Simulation summary

Q: What does r²SCAN give for TiRhIrCu (space group Pmmm)?
A: The per-atom electron population of the occupied Ti(3d) states is 2.8, the centre of gravity of the occupied Ti 3d states with respect to the Fermi energy is -2.73 eV, the per-atom electron population of the occupied Rh(4d) states is 8.4, the centre of gravity of the occupied Rh 4d states with respect to the Fermi energy is -2.75 eV, the per-atom electron population of the occupied Ir(5d) states is 8.1 and the centre of gravity of the occupied Ir 5d states with respect to the Fermi energy is -2.97 eV.

Q: What does r²SCAN give for CrYSb₃ (space group Pbcm)?
A: The per-atom electron population of the occupied Sb(5p) states is 3.5 and the centre of gravity of the occupied Sb 5p states with respect to the Fermi energy is -3.11 eV.

Task: estimate the r2SCAN+U result for MoLaBa₂O₆ (space group C2/m).
Answer: m*h (9° off [101̄]) 4.3 m0, effective mass of holes in the b direction 4.5 m0 and m*h (25° off [101]) 16 m0

Q: What does r²SCAN give for Rh₃Lu₅ (space group P6₃/mcm)?
A: The density of states at the Fermi level is 0.60 per eV per atom.

Q: What does r²SCAN give for La12Ni2Ir5 (space group C2/m)?
A: The La 5d PDOS at EF (states/eV/La atom) is 0.81, the La 4f PDOS at EF (states/eV/La atom) is 0.078, the Ni 3d PDOS at EF (states/eV/Ni atom) is 0.21 and the Ir 5d PDOS at EF (states/eV/Ir atom) is 0.19.

Q: What does r2SCAN+U+rVV10 give for Mn₂LiK₃Br₉ (space group P3̄m1)?
A: The spontaneous magnetization is 0.24 T and the spin polarization of the density of states at the Fermi level is 100 %.

Q: What does r²SCAN give for Li₄Br₃F (space group Pmn2₁)?
A: The minimum lithium–fluorine bond distance d_min is 1.89 Å and the minimum lithium–bromine bond distance d_min is 2.49 Å.

Q: What does r2SCAN+rVV10 give for C₆H₁₄ClGdN₁₀O₇ (space group P1̄)?
A: The Vzz at the Gd nucleus is 12.5 ×10²¹ V/m², the Gd-site field-gradient asymmetry parameter is 0.64, the magnitude of the Gd quadrupole coupling constant is 384 MHz, the highest nuclear quadrupole resonance frequency of gadolinium is 204 MHz, the Vzz at the Cl nucleus is -1.49 ×10²¹ V/m² and the Cl-site field-gradient asymmetry parameter is 0.74.